Computed values

α-cristobalite SiO2(101) slab with 4.9 single Si–OH groups per square nanometer of surface, reaction O-Sn(iPr)(NMe2)2* + NH3 → O-Sn(iPr)(NH2)(NMe2)* + HNMe2 (co-reactant's ligand exchange; following O-H* + Sn(iPr)(NMe2)3 → O-Sn(iPr)(NMe2)2* + HNMe2; the grafted Sn is bonded to one O of the surface), 1.63 nm² surface cell by HSE06-D3(BJ)//r2SCAN+rVV10 with a CCSD(T) cluster correction (remark: r2SCAN+rVV10 missed its lab check on barriers; a higher saddle may lie on the way; a lower path may exist; the saddle covers only part of the step) => Ea (from the adsorbed state) 0.71 eV, transition state energy ETS referenced to the non-interacting reactants 0.04 eV, backward activation energy from the adsorbed product complex 0.33 eV, overall Ea (max. rise from any state to a later state, incl. desorption) 0.88 eV